First-principles data

crystal & theory & ΔE$_{seg}$ per defect [eV] & γ$_{GB}$ [J m⁻²] & GB expansion e$_{GB}$ [Å] \\
\hline
Σ = 7 (111) twist boundary in copper with O occupying interstice 1 & PET-MAD (a learned potential) & -0.486 & 0.169 & 0.249 \\